Relaxed structures from a DFT study of interstitial O near the interface of amorphous HfO2 on amorphous Al2O3

They can include metastable forms and reference structures, such as a clean host or a free molecule. Learned potentials proposed many of the starting structures, and made any amorphous part.

A periodic cell (Al52Hf40O159, charge -1, net moment 1 μB), relaxed in HSE06:
251
Lattice="11 0 0 0 11 0 0 0 23.3476" pbc="T T T"
Al 3.305 7.176 0.002
O 0.756 4.533 0.146
Hf 0.035 6.565 0.253
Hf 1.191 9.522 0.31
Hf 4.701 2.316 0.434
O 2.41 0.191 0.495
O 9.675 3.078 0.5
O 3.758 5.468 0.509
O 7.103 7.266 0.617
Hf 8.165 1.847 0.792
Hf 4.502 10.01 0.949
O 1.734 7.63 1.14
O 10.003 8.21 1.147
Hf 8.035 8.957 1.074
O 4.408 7.836 1.318
O 8.575 10.988 1.459
O 7.455 4.981 1.567
O 1.003 1.962 1.665
O 6.29 9.843 1.797
Hf 5.337 5.832 1.851
O 4.378 1.152 1.983
O 5.048 3.766 1.958
O 10.165 5.625 1.996
Hf 0.067 3.781 2.15
O 0.832 9.895 2.302
O 7.021 1.76 2.571
O 3.386 9.936 2.6
Hf 2.346 0.741 2.736
Hf 2.866 7.998 3.044
O 1.613 4.434 3.067
Hf 10.619 8.406 3.132
O 8.405 9.048 3.156
Hf 8.411 5.257 3.303
O 3.866 6.274 3.299
Hf 7.357 10.909 3.377
O 9.526 3.478 3.508
O 6.584 6.46 3.473
Hf 5.297 2.639 3.666
O 1.126 7.251 3.664
O 3.491 1.823 4.128
O 9.38 6.963 4.148
O 7.082 3.956 4.318
O 8.959 0.587 4.448
O 1.253 0.881 4.414
O 4.508 4.233 4.625
Hf 2.608 5.151 4.624
Hf 7.429 7.921 4.718
O 6.346 9.741 4.726
O 3.205 8.555 4.911
Hf 8.375 2.517 5.047
O 10.705 9.197 4.951
O 6.465 1.53 5.105
Hf 10.756 0.137 5.456
O 1.909 3.501 5.565
Hf 5.677 5.55 5.694
O 7.713 6.036 5.76
O 5.739 7.58 5.85
O 1.258 6.048 5.998
Hf 10.443 7.153 6.043
Hf 4.616 9.269 6.019
O 4.176 0.256 6.085
Hf 2.636 1.624 6.088
O 10.016 5.045 6.108
O 10.263 2.09 6.18
O 8.558 8.572 6.213
O 3.764 5.927 6.425
O 1.395 0.015 6.778
O 8.065 3.147 6.914
O 4.363 2.804 7.047
Hf 0.618 4.083 6.997
O 0.821 8.224 7.24
Hf 5.608 1.227 7.25
O 9.86 10.642 7.367
O 7.682 0.801 7.545
Hf 8.402 5.079 7.484
O 6.243 5.007 7.554
Hf 2.417 6.979 7.598
Hf 7.897 9.815 7.564
O 5.863 10.047 7.682
O 1.608 2.379 7.816
O 9.562 6.87 7.833
O 3.658 8.657 7.807
Hf 9.39 1.782 8.089
O 1.631 5.212 8.303
Hf 0.604 9.961 8.318
O 10.067 3.785 8.41
O 3.909 0.715 8.67
Hf 4.922 4.045 8.778
O 6 2.324 8.99
O 10.956 0.797 9.343
O 8.33 9.184 9.339
Hf 4.282 9.822 9.413
O 8.364 5.429 9.536
Hf 2.263 1.623 9.592
O 4.195 5.873 9.56
O 3.199 3.47 9.68
O 1.945 7.239 9.73
O 2.083 10.329 9.675
Hf 9.394 7.286 9.838
O 10.885 8.73 9.851
O 8.87 2.179 9.995
O 5.791 8.426 10.136
Hf 2.248 5.278 10.25
O 5.858 10.872 10.444
Hf 9.617 4.035 10.528
O 0.807 3.853 10.562
Hf 5.648 1.803 10.923
O 5.657 3.907 10.863
O 10.475 6.037 11.004
O 3.474 8.851 11.069
Hf 7.299 9.577 11.097
O 3.749 1.466 11.235
Hf 4.681 7.143 11.201
Hf 1.427 8.793 11.227
Hf 10.225 0.834 11.289
O 1.328 1.457 11.531
O 8.423 7.837 11.48
O 8.267 0.289 11.75
O 3.086 6.034 12.026
O 6.36 6.37 12.046
O 10.222 2.674 12.098
O 8.323 4.351 12.103
Al 6.603 4.629 12.117
O 0.026 10.112 12.086
Al 0.915 3.18 12.199
Al 2.771 1.196 12.717
O 6.513 2.057 12.743
Al 10.717 6.225 12.753
O 1.019 7.448 12.797
Al 7.595 7.295 13.018
O 0.638 4.753 13.116
O 4.84 8.124 13.112
O 7.131 9.096 13.058
O 2.146 10.524 13.266
Al 8.15 1.282 13.354
O 2.246 2.882 13.363
O 4.302 0.623 13.614
O 9.097 6.286 13.589
O 9.859 0.706 13.678
Al 2.586 6.641 13.654
O 6.609 4.516 13.913
Al 0.373 10.652 13.877
Al 8.403 4.493 14.029
Al 5.658 1.507 14.222
O 8.663 2.757 14.32
Al 3.581 10.016 14.283
O 3.134 8.214 14.35
O 4.336 5.802 14.454
O 7.044 0.427 14.559
Al 1.514 4.069 14.678
Al 6.852 9.645 14.708
O 6.808 7.287 14.768
O 0.87 1.192 14.93
Al 10.247 2.085 14.928
Al 4.857 7.515 14.88
Al 5.366 4.582 15.141
O 1.9 5.81 15.089
O 10.828 9.624 15.216
O 5.165 9.492 15.303
O 5.237 2.739 15.444
O 10.839 3.786 15.368
O 8.231 9.16 15.71
O 8.459 5.162 15.826
O 3.157 10.902 15.786
Al 8.224 7.292 15.918
Al 2.212 1.373 16.042
O 2.42 3.208 15.989
O 9.994 7.062 16.225
O 9.668 1.196 16.343
Al 9.334 10.405 16.383
Al 10.28 5.176 16.454
Al 0.07 8.441 16.5
O 4.309 7.26 16.614
Al 2.34 6.274 16.793
O 5.854 4.864 16.885
Al 4.361 10.301 16.999
Al 5.542 2.36 17.209
O 1.631 7.915 17.165
Al 7.63 4.682 17.347
O 7.275 2.853 17.4
O 0.769 5.497 17.361
O 5.39 0.67 17.485
O 7.361 7.118 17.489
Al 8.548 1.661 17.581
O 10.381 9.688 17.642
O 8.041 10.992 17.639
Al 5.602 7.575 17.744
O 2.509 1.569 17.752
Al 2.547 3.404 17.778
O 3.206 5.164 17.911
O 9.634 4.406 17.979
O 5.501 9.284 17.984
O 2.954 10.081 18.185
O 4.425 3.152 18.424
Al 4.912 4.969 18.453
Al 6.781 10.319 18.635
Al 2.113 8.671 18.684
O 1.191 3.536 18.962
Al 0.19 5.03 19.023
O 9.169 2.065 19.15
O 7.632 5.136 19.087
O 5.319 6.58 19.149
Al 2.694 0.517 19.239
Al 10.699 10.379 19.241
Al 7.986 7.015 19.268
O 0.865 0.639 19.546
O 9.693 6.97 19.542
O 7.585 8.912 19.465
Al 8.838 3.857 19.595
O 0.697 9.007 19.699
O 3.062 7.928 19.934
O 1.102 6.27 19.965
O 6.698 0.447 20.1
Al 1.01 2.301 20.203
O 2.76 1.989 20.299
O 5.349 4.451 20.265
Al 3.974 3.224 20.386
O 9.455 10.785 20.393
Al 8.268 1.284 20.52
Al 0 7.578 20.467
O 3.793 10.653 20.517
O 10.281 4.246 20.558
O 7.839 3.048 20.847
Al 2.686 6.325 20.767
Al 5.725 6.114 20.959
O 7.243 7.033 20.986
O 2.98 4.55 21.11
Al 3.985 8.901 21.128
Al 7.233 8.774 21.173
Al 5.282 0.33 21.253
O 5.068 2.27 21.421
Al 6.391 3.511 21.627
O 5.651 9.403 21.562
O 4.322 6.984 21.7
O 0.493 2.43 21.909
Al 9.529 10.639 22.136
O 0.071 8.109 22.18
O 8.472 1.027 22.298
Al 10.382 3.887 22.355
O 6.409 5.122 22.378
O 1.938 6.365 22.415
O 8.366 9.33 22.425
O 9.437 5.556 22.722
O 3.12 8.986 22.762
Al 2.506 4.591 22.885
O 0.062 10.967 22.879
O 5.17 0.426 23.028
O 2.836 2.833 23.224
Al 1.362 1.589 23.277
O 6.626 2.754 23.286
Al 7.769 5.75 23.322

A periodic cell (Al52Hf40O159, charge -2), relaxed in HSE06:
251
Lattice="11 0 0 0 11 0 0 0 23.3476" pbc="T T T"
O 0.758 4.535 0.144
Hf 0.032 6.565 0.256
Hf 1.18 9.518 0.311
Hf 4.692 2.316 0.437
O 2.4 0.185 0.494
O 9.672 3.078 0.495
O 3.758 5.462 0.486
O 7.12 7.264 0.618
Hf 8.155 1.851 0.792
Hf 4.49 10.015 0.946
O 1.744 7.624 1.109
O 10.008 8.211 1.137
Hf 8.034 8.963 1.068
O 4.407 7.832 1.305
O 8.585 10.993 1.439
O 7.448 4.959 1.566
O 0.994 1.956 1.665
O 6.292 9.856 1.755
Hf 5.316 5.822 1.858
O 4.365 1.144 1.978
O 5.032 3.758 1.96
O 10.15 5.619 1.99
Hf 0.052 3.776 2.154
O 0.824 9.872 2.3
O 6.993 1.748 2.539
O 3.378 9.928 2.597
Hf 2.33 0.734 2.749
Hf 2.843 7.982 3.022
O 1.6 4.415 3.065
Hf 10.594 8.39 3.14
O 8.387 9.039 3.144
Hf 8.384 5.241 3.315
O 3.836 6.252 3.272
Hf 7.338 10.907 3.377
O 9.521 3.469 3.517
O 6.569 6.441 3.458
O 1.101 7.224 3.604
Hf 5.282 2.625 3.667
O 3.461 1.838 4.115
O 9.349 6.948 4.15
O 7.072 3.923 4.315
O 8.958 0.572 4.426
O 1.241 0.841 4.425
O 4.498 4.223 4.621
Hf 2.586 5.138 4.632
O 6.276 9.699 4.631
Hf 7.391 7.912 4.713
O 3.141 8.516 4.889
O 10.678 9.166 4.956
O 6.473 1.475 5.059
Hf 8.376 2.488 5.056
Hf 10.738 0.105 5.481
O 1.89 3.487 5.581
Hf 5.646 5.525 5.721
O 7.684 6.014 5.763
O 5.702 7.555 5.822
O 4.149 0.227 6.005
O 1.207 6.052 5.967
Hf 4.576 9.248 5.968
Hf 2.631 1.608 6.11
O 9.991 5.035 6.149
Hf 10.364 7.145 6.072
O 10.235 2.055 6.193
O 8.489 8.579 6.217
O 3.72 5.933 6.375
O 1.364 10.992 6.805
O 8.037 3.113 6.915
O 4.349 2.737 7.032
Hf 0.607 4.065 7.027
Hf 5.592 1.155 7.22
O 0.738 8.205 7.25
O 9.831 10.591 7.358
O 7.671 0.752 7.546
Hf 8.371 5.044 7.501
Hf 2.364 6.988 7.541
O 6.213 4.947 7.558
O 5.845 10.015 7.584
O 3.59 8.65 7.719
Hf 7.867 9.767 7.658
O 1.587 2.347 7.84
O 9.458 6.889 7.847
Hf 9.362 1.75 8.117
O 1.645 5.207 8.281
O 10.06 3.75 8.418
Hf 0.55 9.942 8.352
O 3.889 0.621 8.582
Hf 4.972 3.963 8.863
O 5.999 2.177 8.977
O 10.828 0.721 9.372
Hf 4.265 9.713 9.381
O 8.352 5.385 9.53
O 8.304 9.246 9.466
Hf 2.371 1.58 9.569
O 4.266 5.779 9.572
O 3.194 3.446 9.666
O 1.989 7.249 9.68
O 2.053 10.296 9.689
O 5.707 8.277 9.799
Hf 9.31 7.299 9.861
O 10.873 8.683 9.883
O 8.81 2.211 10.003
Hf 2.328 5.306 10.226
O 5.811 10.726 10.405
O 0.803 3.987 10.585
Hf 9.617 4.067 10.551
O 5.745 3.751 10.82
Hf 5.873 1.65 10.922
O 10.386 6.092 11.059
O 3.497 8.831 11.108
O 3.895 1.442 11.184
Hf 4.819 7.151 11.172
Hf 1.448 8.794 11.22
Hf 10.126 0.828 11.304
Hf 7.165 9.465 11.3
O 8.146 7.657 11.381
O 1.4 1.501 11.45
O 8.055 0.447 11.755
O 3.138 6.087 12.001
O 10.27 2.659 12.065
O 8.341 4.294 12.143
O 6.27 6.108 12.112
O 0.03 10.148 12.076
Al 0.951 3.204 12.157
Al 6.59 4.397 12.211
O 5.779 8.462 12.446
Al 2.834 1.231 12.633
O 6.485 2.24 12.823
Al 10.698 6.252 12.791
O 1.036 7.465 12.824
Al 7.387 7.331 13
O 0.63 4.765 13.132
O 2.279 2.906 13.329
O 7.887 9.183 13.255
O 2.166 10.575 13.253
Al 8.133 1.35 13.398
O 4.337 0.666 13.587
O 9.075 6.299 13.623
Al 2.635 6.7 13.611
O 9.847 0.737 13.655
Al 0.374 10.685 13.856
O 6.659 4.509 14.029
Al 8.44 4.552 14.045
O 3.416 8.244 14.091
Al 3.633 10.066 14.224
Al 5.649 1.57 14.254
O 8.705 2.804 14.348
O 4.409 5.887 14.464
O 7.031 0.482 14.573
Al 1.526 4.111 14.651
Al 6.996 9.659 14.684
O 6.764 7.366 14.786
O 0.878 1.218 14.918
Al 10.272 2.119 14.926
Al 4.885 7.582 14.953
O 1.961 5.86 15.064
Al 5.38 4.627 15.177
O 5.244 9.509 15.205
O 10.835 9.673 15.22
O 10.866 3.82 15.389
O 5.21 2.774 15.493
O 3.205 10.918 15.756
O 8.478 5.213 15.864
Al 8.248 7.316 15.899
O 8.218 9.181 15.887
Al 2.242 1.396 16.001
O 2.434 3.237 15.963
O 10.02 7.093 16.226
O 9.69 1.235 16.347
Al 9.349 10.446 16.427
Al 10.291 5.209 16.459
Al 0.075 8.482 16.491
O 4.289 7.34 16.644
Al 2.345 6.303 16.782
O 5.849 4.914 16.917
Al 4.385 10.33 16.987
O 1.639 7.949 17.147
Al 5.564 2.388 17.234
O 0.793 5.522 17.349
O 7.29 2.911 17.423
Al 7.625 4.766 17.372
O 5.416 0.693 17.501
O 7.371 7.089 17.488
Al 8.584 1.733 17.587
O 8.079 0.07 17.685
O 2.531 1.584 17.719
O 10.416 9.722 17.655
Al 2.558 3.422 17.752
Al 5.624 7.596 17.754
O 3.217 5.187 17.893
O 5.535 9.311 17.944
O 9.666 4.449 18.005
O 2.975 10.102 18.165
O 4.427 3.174 18.431
Al 4.906 4.994 18.47
Al 6.794 10.362 18.616
Al 2.129 8.694 18.67
O 1.21 3.548 18.945
Al 0.216 5.042 19.012
O 7.654 5.169 19.122
Al 2.704 0.539 19.217
O 9.205 2.108 19.164
O 5.322 6.605 19.155
Al 8.001 7.046 19.275
Al 10.717 10.399 19.254
O 7.582 8.938 19.446
O 0.878 0.664 19.528
Al 8.86 3.892 19.609
O 9.701 7.027 19.551
O 0.728 9.034 19.709
O 1.116 6.294 19.943
O 3.076 7.943 19.918
O 6.707 0.467 20.101
Al 1.017 2.321 20.197
O 2.766 2.003 20.284
O 5.352 4.473 20.264
Al 3.979 3.236 20.376
O 9.469 10.808 20.398
Al 8.28 1.307 20.512
Al 0.022 7.602 20.468
O 3.796 10.669 20.499
O 10.313 4.268 20.565
O 7.849 3.07 20.847
Al 2.696 6.338 20.757
Al 5.74 6.133 20.962
O 7.244 7.067 20.981
O 2.978 4.556 21.093
Al 3.985 8.918 21.121
Al 5.282 0.347 21.244
Al 7.236 8.806 21.157
O 5.075 2.282 21.402
O 5.651 9.421 21.545
Al 6.396 3.521 21.626
O 4.324 6.991 21.692
O 0.495 2.432 21.903
Al 9.524 10.66 22.144
O 0.081 8.117 22.181
O 8.466 1.045 22.291
Al 10.388 3.891 22.358
O 6.426 5.136 22.368
O 1.937 6.364 22.396
O 8.367 9.345 22.415
O 9.437 5.555 22.719
O 3.12 8.992 22.749
Al 2.501 4.59 22.87
O 0.061 10.977 22.879
O 5.146 0.434 23.014
O 2.831 2.831 23.211
Al 1.352 1.582 23.279
O 6.614 2.759 23.278
Al 7.776 5.744 23.339
Al 3.305 7.177 23.336

A periodic cell (Al52Hf40O159, charge -2), relaxed in HSE06:
251
Lattice="11 0 0 0 11 0 0 0 23.3476" pbc="T T T"
Al 7.77 5.736 0.006
O 0.743 4.537 0.135
Hf 0.025 6.572 0.258
Hf 1.178 9.53 0.312
Hf 4.681 2.312 0.427
O 2.392 0.201 0.471
O 9.658 3.088 0.49
O 3.746 5.466 0.491
O 7.109 7.262 0.622
Hf 8.151 1.85 0.784
Hf 4.499 10.006 0.94
O 1.728 7.634 1.129
O 10.008 8.223 1.145
Hf 8.032 8.961 1.075
O 4.409 7.831 1.299
O 8.578 10.99 1.428
O 0.982 1.965 1.648
O 7.449 4.976 1.593
Hf 5.334 5.821 1.841
O 6.289 9.845 1.779
O 5.034 3.753 1.939
O 4.362 1.139 1.968
O 10.152 5.631 1.992
Hf 0.045 3.785 2.147
O 0.807 9.924 2.291
O 6.998 1.749 2.534
O 3.353 9.926 2.559
Hf 2.317 0.734 2.721
O 1.603 4.433 3.033
Hf 2.874 7.984 3.039
Hf 10.613 8.421 3.141
O 8.409 9.061 3.149
O 3.861 6.253 3.267
Hf 8.403 5.27 3.352
Hf 7.344 10.915 3.382
O 9.519 3.487 3.522
O 6.558 6.459 3.474
Hf 5.29 2.61 3.646
O 1.125 7.266 3.658
O 3.478 1.802 4.109
O 9.402 6.984 4.146
O 7.064 3.935 4.31
O 8.968 0.581 4.419
O 1.23 0.878 4.396
O 4.508 4.199 4.59
Hf 2.614 5.118 4.609
Hf 7.447 7.94 4.728
O 6.31 9.727 4.669
O 3.233 8.573 4.875
Hf 8.375 2.498 5.049
O 10.722 9.186 4.973
O 6.483 1.488 5.054
Hf 10.748 0.137 5.468
O 1.903 3.488 5.557
Hf 5.706 5.541 5.611
O 7.75 6.005 5.665
O 5.774 7.576 5.863
O 1.305 6.025 5.992
Hf 4.631 9.265 6.016
O 4.179 0.253 6.08
Hf 2.636 1.615 6.077
O 10.048 5.059 6.109
Hf 10.531 7.161 6.055
O 10.251 2.068 6.18
O 8.524 8.626 6.212
O 3.783 5.942 6.278
O 1.396 0.024 6.76
O 8.072 3.149 6.895
O 4.368 2.797 7.026
Hf 0.632 4.102 7.023
Hf 5.614 1.203 7.278
O 0.887 8.187 7.269
Hf 8.415 5.083 7.449
O 9.874 10.63 7.388
O 7.695 0.804 7.545
O 6.261 5.009 7.476
Hf 2.561 6.896 7.624
Hf 7.902 9.816 7.633
O 5.874 10.045 7.663
O 1.638 2.392 7.814
O 9.528 6.916 7.784
O 3.672 8.671 7.796
Hf 9.407 1.776 8.109
Hf 0.628 9.928 8.301
O 10.069 3.77 8.396
O 1.444 5.313 8.364
O 3.952 0.717 8.673
Hf 4.902 4.055 8.698
O 6.034 2.337 8.956
O 3.921 5.845 9.003
O 10.967 0.817 9.347
O 8.252 9.191 9.413
Hf 4.3 9.807 9.438
O 8.393 5.428 9.483
Hf 2.293 1.619 9.586
O 2.088 10.343 9.629
O 3.225 3.46 9.696
Hf 9.37 7.322 9.796
O 10.851 8.771 9.841
O 1.98 7.33 9.852
O 8.903 2.207 10.017
Hf 2.352 5.362 10.235
O 5.653 8.373 10.208
O 5.923 10.876 10.395
Hf 9.64 4.087 10.517
O 0.851 3.954 10.566
O 5.642 3.978 10.807
Hf 5.669 1.806 10.875
O 10.444 6.1 11.029
O 3.774 1.44 11.235
Hf 1.415 8.835 11.225
O 3.428 9.132 11.228
Hf 10.227 0.892 11.295
O 8.243 7.689 11.344
Hf 7.28 9.55 11.323
O 1.35 1.491 11.52
O 8.274 0.321 11.744
Hf 4.757 7.703 11.823
O 3.293 6.146 11.991
O 10.271 2.763 12.107
O 8.274 4.39 12.058
Al 6.548 4.728 12.086
O 0.032 10.152 12.078
Al 0.976 3.231 12.166
O 6.316 6.46 12.293
Al 2.775 1.198 12.712
O 6.505 2.049 12.71
Al 10.788 6.239 12.748
O 1.087 7.471 12.841
O 5.743 9.187 12.784
Al 7.794 7.281 13.036
O 0.81 4.832 13.094
Al 8.141 1.252 13.34
O 8.074 9.045 13.263
O 2.15 10.521 13.318
O 2.263 2.883 13.372
O 9.887 0.753 13.645
O 9.187 6.212 13.596
Al 2.613 6.599 13.597
O 4.275 0.693 13.653
O 6.597 4.474 13.894
O 3.589 8.13 13.897
Al 0.359 10.658 13.878
Al 8.387 4.464 13.985
Al 5.685 1.51 14.199
Al 3.682 10.051 14.229
O 8.644 2.741 14.299
O 7.021 0.364 14.485
O 4.412 5.821 14.528
Al 6.867 9.524 14.501
Al 1.542 4.084 14.675
O 6.773 7.396 14.787
Al 10.247 2.101 14.897
O 0.862 1.196 14.951
O 1.964 5.85 15.096
Al 4.89 7.493 15.052
Al 5.406 4.543 15.156
O 10.777 9.636 15.212
O 10.836 3.825 15.306
O 5.16 9.448 15.335
O 5.274 2.714 15.469
O 8.423 5.127 15.814
O 3.164 10.86 15.774
O 8.101 9.229 15.869
Al 2.23 1.352 16.018
O 2.425 3.208 15.985
Al 8.157 7.435 16.001
O 9.639 1.233 16.324
O 9.913 7.095 16.252
Al 10.219 5.19 16.418
Al 9.263 10.446 16.408
Al 0.01 8.47 16.503
O 4.226 7.307 16.7
Al 2.295 6.275 16.82
O 5.838 4.878 16.903
Al 4.365 10.28 16.991
Al 5.553 2.337 17.232
O 1.582 7.929 17.15
O 0.719 5.51 17.327
Al 7.617 4.702 17.356
O 5.399 0.647 17.511
O 7.267 2.872 17.452
O 7.29 7.113 17.527
Al 8.583 1.724 17.605
O 10.348 9.719 17.642
O 8.059 0.072 17.719
O 2.518 1.557 17.733
Al 2.541 3.385 17.773
Al 5.549 7.595 17.828
O 3.175 5.154 17.918
O 9.606 4.41 17.966
O 5.466 9.293 18.048
O 2.937 10.081 18.177
O 4.418 3.146 18.425
Al 4.887 4.956 18.46
Al 6.761 10.358 18.627
Al 2.084 8.68 18.672
O 1.158 3.533 18.928
Al 0.169 5.037 19
O 7.623 5.158 19.102
Al 2.68 0.517 19.228
O 9.211 2.098 19.18
O 5.258 6.56 19.182
Al 10.674 10.388 19.24
Al 7.974 7.029 19.285
O 0.851 0.642 19.528
O 9.681 6.978 19.535
O 7.579 8.934 19.457
Al 8.824 3.88 19.606
O 0.673 9.013 19.691
O 1.095 6.28 19.932
O 3.039 7.942 19.926
O 6.686 0.461 20.113
Al 0.978 2.305 20.181
O 2.732 2.002 20.275
O 5.34 4.441 20.277
Al 3.954 3.224 20.393
O 9.443 10.795 20.399
Al 8.264 1.293 20.514
Al 10.991 7.58 20.463
O 3.771 10.667 20.514
O 10.274 4.278 20.553
O 7.819 3.055 20.837
Al 2.673 6.333 20.756
Al 5.71 6.112 20.976
O 7.211 7.054 20.975
O 2.96 4.556 21.095
Al 3.962 8.913 21.122
Al 5.266 0.336 21.25
Al 7.215 8.796 21.163
O 5.044 2.269 21.421
O 5.629 9.41 21.549
Al 6.375 3.512 21.628
O 4.303 6.988 21.695
O 0.47 2.438 21.891
Al 9.509 10.648 22.143
O 0.055 8.107 22.172
O 8.46 1.041 22.289
Al 10.371 3.9 22.35
O 6.412 5.128 22.384
O 1.922 6.37 22.4
O 8.347 9.336 22.419
O 9.425 5.56 22.72
O 3.106 8.989 22.754
Al 2.49 4.595 22.875
O 0.051 10.971 22.866
O 5.163 0.425 23.02
O 2.818 2.836 23.204
Al 1.34 1.594 23.262
O 6.608 2.754 23.275
Al 3.292 7.177 23.342
